Calculated properties

HgCuAgSiS4 (No. 82) by DFT (PBEsol) (remark: doubtful) => lattice thermal conductivity along the c axis at 300 K 0.796 W/(m K)